Calculated properties

When Rb3Li2AgF9 (P-3m1) is calculated with r2SCAN meta-GGA, the magnetic polarization J is 0.052 T and the spin polarization P at the Fermi energy is 100 %.

We ran r2SCAN meta-GGA on Sr2RhIrAl4 (Amm2) and found that its unscreened intraband plasma energy is 4.18 eV, its smallest principal value of unscreened ħω_p is 2.13 eV, its lowest plasmon energy ħω_pl is 13.60 eV, its localized surface plasmon resonance quality factor −ε_1/ε_2 at 633 nm is 0.80, its opaque-surface solar absorptance α_sol is 41 % and its visible transmittance T_vis at a film thickness of 10 nm is 49 %.

We ran r2SCAN+rVV10 shifted to the HSE06 gap on Cs₃CeDy₃Se₈ (R3̄m) and found that its long-wavelength limit of the optical refractive index n_∞ is 2.28, its high-frequency dielectric constant is 5.18, its index of refraction n for 589 nm light is 2.53, its birefringence in the long-wavelength limit is 0.172, its Δn at 589 nm is 0.356 and its threshold energy for direct absorption of 1 per micrometer is 2.28 eV.

We ran HSE06 hybrid DFT on KBaYSi2O7 (P21/c) and found that its theoretical min. direct gap is 6.49 eV and its theoretical band gap with SOC is 6.49 eV.

When EuCrO3 (Pnma) is calculated with r2SCAN+U, the DOS(E_F) is 0.41 per eV per atom.

We ran r2SCAN meta-GGA on Ni5Zn2GeB2 (P4/mbm) and found that its number of 4p electrons per germanium atom in filled states is 3.3, its occupied Ge 4p band center relative to the Fermi level is -4.77 eV, its number of 2p electrons per boron atom in filled states is 2.9 and its occupied B 2p band center relative to the Fermi level is -5.08 eV.

When Pb4PoS3 (Amm2) is calculated with r2SCAN+rVV10 shifted to the HSE06 gap, the refractive index n_a at 589 nm is 5.55, the n_b(589 nm) is 5.35 and the n (E ∥ c, λ = 589 nm) is 5.13.

When Y₂Pd₂Zn₁₅ (R3̄m) is calculated with r2SCAN meta-GGA, the mean atoms-in-molecules (AIM) basin volume for Y is 16.2 Å³, the mean atoms-in-molecules (AIM) basin volume for Pd is 18.6 Å³ and the mean atoms-in-molecules (AIM) basin volume for Zn is 15.0 Å³.